Computed values

We ran harmonic transition-state theory on r2SCAN+rVV10//rev-vdW-DF2 on the reaction (Cp)* → CHCHCHCHCH* on Si-terminated MnP-type RhSi(011) (axes b < a < c) (remark: the same calculation in rev-vdW-DF2 missed its lab check on barriers) and found that its log10 k_fwd (s⁻¹) at 200 °C is -6.7, its log10 k_fwd (s⁻¹) at 300 °C is -3.3, its log10 k_fwd (s⁻¹) at 400 °C is -0.9 and its base-10 logarithm of the reverse reaction rate constant in s⁻¹ at 300 °C is 0.5.
We ran transition-state theory on HSE06-D3(BJ)//r2SCAN+rVV10 (no better than guessing on published processes) on the initial uptake of tricarbonyl(trimethylenemethane)ruthenium after the inhibitor acetic acid (100 Pa; a layer with a one-molecule gap in each cell wherever it stays) on Cu2O(100) with 5.6 bridging OH per nm² (a model of copper's native oxide) versus amorphous SiO2 with 4.1 OH per nm² (precursor at 10 Pa) (remark: r2SCAN+rVV10 missed its lab check on sticking probabilities; first steps on ideal surfaces, not a film's selectivity; one patch of a glass that a learned potential made; the limits are for a further step that takes 1 s or no time; the reference surface relaxed to a lower form; the slab has a lower form; this approach missed its lab check on selectivity; uptake on oxidised Cu is rough) and found that its lower limit of log10(uptake rate on oxidized Cu / uptake rate on SiO2) at 150 °C is -8.6, its lower limit of log10(uptake rate on oxidized Cu / uptake rate on SiO2) at 250 °C is -7.6, its upper bound on log10(rox-Cu/r_SiO2) at 150 °C is -7.4 and its upper bound on log10(rox-Cu/r_SiO2) at 250 °C is -3.5.
We ran r2SCAN on an O atom (bonded to 1 In, 1 Ga and 1 Zn; 2.85 Å from the defect) at an O vacancy holding two H (charge +2; as one H on metal and a hydroxyl; the missing O was bonded to 1 In, 2 Ga and 1 Zn; nearest metals Ga at 1.7 Å, Ga at 2.2 Å, In at 2.4 Å, Zn at 2.5 Å and Zn at 3.6 Å) in a-In–Ga–Zn–O with cation ratio In:Ga:Zn = 1:2:1 (remark: not checked against measurements; a learned potential made the glass; without the cell's charged background, about 0.2 eV higher per unit of positive charge; with the core hole its sign may differ) and found that its initial-state O 1s binding energy relative to the average for oxygen in the defect-free film is -0.27 eV and its initial-state O 1s core-level binding energy shift relative to the same atom in the defect-free structure is -0.05 eV.
We ran DLPNO-CCSD(T)/CBS//B3LYP-D4 plus ωB97M-V/SMD solvation on HF + Si(OH)3(OBF2) → BF3 + Si(OH)4 (in water) (1 M undissociated species in pure water, implicit solvent only) (remark: ωB97M-V favors borates' fluorination far too much, to judge by measurements; the continuum hydrates HF too weakly) and found that its change in Gibbs energy on reaction at 25 °C is -12.9 kJ mol⁻¹.
When a surface Ru atom (bonded to 9 Ru, and to Se of the adsorbate; level with the adsorbate-free surface's top heavy atom) beside intact adsorbed H2Se on clean Ru(0001) surface (surface coverage 0.99 nm⁻²) is calculated with r2SCAN+rVV10 (remark: at best metastable, as a reacted form is lower), the shortest Ru–Ru bond length is 2.62 Å, the longest Ru–Ru bond is 2.73 Å and the substrate–adsorbate bond distance d(Ru–Se) is 2.49 Å.
We ran DD-PBE0 on nitrogen substituting for oxygen in amorphous gallium zinc oxide with Ga:Zn = 1:2 (O site, d(Ga–O) = 1.86, 1.87 Å and d(Zn–O) = 2.00 Å in the defect-free cell) (remark: a learned potential made the glass; not checked against measurements, and a related check on crystals missed; a single hole may be bound too weakly; one site in one model) and found that its (+/0) defect level below the bottom of the conduction band is 1.67 eV, its (0/-) defect level below the bottom of the conduction band is 1.75 eV, its (+/0) defect level above the top of the valence band is 2.35 eV and its (0/-) defect level above the top of the valence band is 2.27 eV.
We ran ωB97M-V/SMD//B3LYP-D4 on the third transition state in the aqueous cleavage of the Ga-O bond of [Ga(OH)3-OSi(OH)3]⁻ (a cluster model of a silicate of Ga) by H2O2 (keeping its O-O bond) (3 further explicit waters, etchant at 1 mol/L, a path on which the metal first binds the new group; at this point: Ga-O breaks) and found that its Wiberg bond index of the Ga–O bond to the leaving group is 0.13, its intrinsic atomic orbital partial charge on the central gallium atom is 1.32 e and its partial charge on the leaving oxygen from intrinsic atomic orbital analysis is -0.89 e.
When antipolar orthorhombic (Pbca) ZrO2 with Y on 12.5% of the cation sites and compensating vacancies on 3.12% of the O sites, with the dopants filling adjacent cation planes in turn, normal to the polar phase's b axis (Zr28Y4O62 supercell, zero stress) is calculated with r2SCAN+rVV10, the Y effective coordination number is 6.5, the average length of bonds to Y is 2.275 Å, the Zr effective coordination number is 6.6, the average length of bonds to Zr is 2.145 Å, the O effective coordination number is 3.4 and the average length of bonds to O is 2.154 Å.
We ran optB88-vdW//r2SCAN+rVV10 on MoCl5 adsorbed on a full inhibitor layer of butanethiol (bound by BuSH + OH* → C4H9S* + H2O; 5.7 per nm²), less one molecule per cell, on wz-CoO(0001) with 5.7 bridging OH nm⁻², as a model of the native oxide on cobalt (1.40 nm² supercell) (remark: not checked against measurements; it binds more strongly between the inhibitors; its electronic state is in doubt; the adsorbed precursor has a lower state, perhaps behind a barrier; the adsorbed precursor is ionized, so this holds only at about one per cell; this method nearly closes the oxide's gap) and found that its energy change on adsorption of the intact molecule (negative if bound) is -1.22 eV.
We ran PBEsol on HSE06 geometries on a copper-for-aluminum substitution in sapphire (Al2O3) (charge -1, spin 1/2, about C1 symmetry, nucleus: O with 4 Al at 1.84 to 2.01 Å, 4.18 Å from the atom with the most spin) and found that its isotropic hyperfine interaction with the oxygen-17 nucleus is -3.39 MHz, its axial component of the ¹⁷O hyperfine tensor, (A∥ − A_iso)/2 is -1.28 MHz, its ¹⁷O nuclear quadrupole coupling e²Qq/h is 2.18 MHz and its Voronoi spin population of the atom is 0.007 electrons.
When randomly placed Mo vacancies in MoSi2 (space group I4/mmm, #139) (12.2 defects per 100 lattice sites, i.e. 37% of the Mo sublattice, static lattice, directionally averaged) is calculated with LDA + Kubo-Greenwood on PBEsol geometries (remark: not checked against measurements; the true value may be far higher, owing to localization; the host has few or slow carriers, so it may be off severalfold; many defects may have changed form on relaxing), the residual electrical resistivity is 407 μΩ·cm and the residual resistivity per unit defect concentration is 33 μΩ cm per % of sites.
We ran rev-vdW-DF2 on Pt in place of one Mo atom in the top plane of the Mo(110) surface and found that its h_Pt above the clean-surface top atomic plane is -0.01 Å, its off-site displacement of Pt is 0.01 Å, its nearest Pt–Mo separation is 2.71 Å, its Bader net atomic charge Q(Pt) is -1.14 e and its max. host atom displacement is 0.09 Å.
We ran DD-RSH-CAM on carbon in an interstitial position in tetragonal perovskite TiBaO3 (remark: the perfect host is probably unstable at 0 K) and found that its minimum C–O interatomic distance in charge state +4 is 1.26 Å, its minimum C–O interatomic distance in charge state +2 is 1.37 Å, its minimum C–O interatomic distance in charge state -1 is 1.30 Å and its minimum C–O interatomic distance in charge state -2 is 1.32 Å.
We ran r2SCAN on r2SCAN+rVV10 geometries on one N2 molecule in hydrogenated amorphous silicon carbonitride (SiCN:H) with 39% H (modelled as Si36N22C28H54) (at one cell's lowest site, centred 3 Å from the nearest atom of the undisturbed glass, closest contact N to H 2.77 Å) (remark: not checked against measurements; the glass is a bond-switching model) and found that its solution energy (relative to the free gas, negative if bound) is -0.09 eV.
When the gas-phase dissociative ionization e⁻ + LaEtCl2 → LaCl2⁺ + C2H5 + 2 e⁻ is calculated with B2GP-PLYP-D3(BJ)//ωB97X-D3(BJ) (remark: not checked against measurements), the minimum energy thermochemically required for the reaction at 0 K is 8.61 eV.
When copper in an interstitial position in cubic Sc2O3 is calculated with r2SCAN with HSE06 band edges (remark: a further charge may be stable; a lower state may be missing), the most positive stable charge state is 3 e.
We ran r2SCAN on Al on Si's site in Ti5Si3 (space group P63/mcm) and found that its Al magnetic moment is 0.0 μB, its defect relaxation volume is 4.0 Å³, its shortest aluminum-titanium distance is 2.62 Å and its shortest aluminum-silicon distance is 2.93 Å.
When a Ga atom (bonded to 5 O; to 4 O without the defect; 3.25 Å from the defect) at an O vacancy holding one H (charge -1; as H on metal; the missing O was bonded to 2 In and 2 Zn; nearest metals In at 1.3 Å, In at 1.7 Å, In at 2.8 Å, Zn at 3.8 Å and Ga at 3.8 Å) in a-In–Ga–Zn–O with cation ratio In:Ga:Zn = 3:1:2 is calculated with HSE06 on r2SCAN geometries (remark: such values missed their lab check; a learned potential made the glass; metals trap two of the electrons, and in HSE06 such forms are almost never as stable as charge +1), the C_Q (e²qQ/h) of ⁷¹Ga is -16.2 MHz.
We ran PW6B95-D3(BJ)//ωB97X-D3(BJ) on an intermediate of the gas-phase reaction RuCp2 + Si(OH)3(Si(OH)3) → Ru(Si(OH)3)Cp + Si(OH)3(cyclo[CHCHCHCHCH]) (singlet, whose only reacting bonds are the old Ru-C and the new Ru-Si; second reactant: a molecular model of an oxygen vacancy, which is an Si-Si bond; surface modeled: silica) (remark: not checked against measurements) and found that its ΔH(298 K) relative to separated reactants is 14.6 kJ mol⁻¹.
When O-adsorbed Al(100) (θ = 0.8 O/nm², initially adsorbate-free surface) (1.27 nm² surface cell) is calculated with r2SCAN+rVV10 (remark: a rebuilt layer, which a real surface needn't reach), the Q_Bader (mean) of added O bound to 3 Al is -1.83 e and the average O–Al distance for added O with 3 bonded Al neighbours is 1.854 Å.
We ran ωB97M(2)//PBE0-D3(BJ) on the gas-phase reaction MoCl5 → MoCl4 + Cl and found that its bond dissociation energy at 298 K (as an enthalpy) is 185.4 kJ mol⁻¹.
We ran r2SCAN+rVV10 on the reaction O-H* + HfCl4 → O-HfCl3* + HCl (first ligand exchange) on OH/H-terminated Si(100)-(2×1), one of each per dimer, with all OH groups on the same side of the dimer row (1.18 nm² surface cell) and found that its Hf–O distance for the bond formed in the reaction, in the product is 1.92 Å.
We ran ωB97M-V//ωB97X-D3(BJ) on the dipolar dissociation (DD) channel e⁻ + MnCl2 → Cl⁻ + [MnCl]⁺ + e⁻ (gas phase) (remark: not checked against measurements) and found that its minimum energy thermochemically required for the reaction at 0 K is 8.78 eV.
We ran B2GP-PLYP-D3(BJ)//ωB97X-D3(BJ) on the gas-phase ion-pair formation e⁻ + ReO(NMe2) → Re(NMe2)⁺ + O⁻ + e⁻ (remark: not checked against measurements; a ground state's spin is unsure) and found that its minimum energy thermochemically required for the reaction at 0 K is 12.51 eV.
When the reaction O-[C3H9Si]* + Si2Cl6 → O-Si(SiCl3)Cl2* + [C3H9Si]Cl at a full inhibitor layer of (dimethylamino)trimethylsilane (bound by SiMe3(NMe2) + H* → SiC3H9* + C2H7N; 0.7 per nm²) on methylated amorphous SiO2 (a model of SiOCH), with 2.8 Si-CH3 and 1.4 OH per nm² (1.45 nm² cell, gas at 10 Pa) is calculated with transition-state theory on optB88-vdW//r2SCAN+rVV10 (remark: not checked against measurements; an unconfirmed saddle; one patch of a glass that a learned potential made; the slab may have a lower form; with estimated vibrations), the log10 of the net turnover frequency in s⁻¹ at 250 °C, neglecting competing reactions is -18.3, the log10 of the net turnover frequency in s⁻¹ at 400 °C, neglecting competing reactions is -14.6 and the log10 of the net turnover frequency in s⁻¹ at 550 °C, neglecting competing reactions is -12.2.
When a zirconium-for-carbon substitution in 4H-SiC (4H structure, zirconium relaxes away from the quasi-cubic carbon site, net charge +2, 1 × 10^20 defects/cm^3, ignoring scattering by free carriers, within the RTA at 300 K) is calculated with r2SCAN + T-matrix and Boltzmann transport (remark: this method missed its lab check on dopants that give free carriers; the defect's scattering is probably a little low), the 50% accumulation frequency of the lattice thermal conductivity is 2.1 THz and the phonon mean-free-path threshold below which 50% of heat conduction occurs is 2200 nm.
When the 180° domain wall parallel to (10-10) in MgSe (wurtzite, P6_3mc) (zigzag domain wall with the IDB* atomic structure) is calculated with HSE06 on r2SCAN+rVV10 geometries (remark: not checked against measurements; small changes of the gap are unreliable), the calculated band gap Eg (of a single domain, on the supercell's k-mesh) is 3.6 eV, the calculated band gap Eg (with the walls, on the supercell's k-mesh) is 3.6 eV, the VBM energy measured from the VBM of a single domain is 0.06 eV and the conduction band edge relative to a single domain's is 0.02 eV.
We ran B2GP-PLYP-D3(BJ)//ωB97X-D3(BJ) on the gas-phase ion-pair formation e⁻ + Si(NH3) → Si⁻ + NH3⁺ + e⁻ (remark: not checked against measurements) and found that its minimum energy thermochemically required for the reaction at 0 K is 9.71 eV.
We ran ωB97M(2)//PBE0-D3(BJ) on gaseous ZrF4 (10 Pa diluted in 100 Pa N2) (remark: not checked against measurements) and found that its log10 f_monomer at equilibrium, formula-unit basis, 100 °C is -1.2, its log10 f_monomer at equilibrium, formula-unit basis, 200 °C is 0.0, its log10 f_monomer at equilibrium, formula-unit basis, 300 °C is 0.0 and its log10 f_monomer at equilibrium, formula-unit basis, 400 °C is 0.0.
We ran r2SCAN+rVV10 on one Mn atom on free-standing pristine monolayer InSe (at the transition state for passing through) (remark: the spin state depends on the k-mesh; the top is a crossing of two electronic states) and found that its m_Hirshfeld(Mn) is 4.07 μB and its M_tot is 3 μB.
We ran ωB97M-V//ωB97X-D3(BJ) on the gas-phase dissociation Ru(allyl)(CO)3⁺ → Ru(CO)3 + allyl⁺ (remark: not checked against measurements) and found that its dissociation energy D_0 is 4.06 eV.
We ran r2SCAN on HSE06 geometries on the nitrogen-tin pair (N(O)–Sn(Ga)) in ZnGaInO4 (space group P2/m, #10) (Ga and Zn ordered in rows, charge +1, spin 1/2, on the O site with 2 Ga and 2 Zn at a mean 2.03 Å, about C1 symmetry, nucleus: O with 1 Zn at 1.99 Å and 3 In at 2.16 to 2.17 Å, 2.89 Å from the atom with the most spin) and found that its ¹⁷O nuclear quadrupole coupling e²Qq/h is 0.33 MHz and its Voronoi spin population of the atom is 0.036 electrons.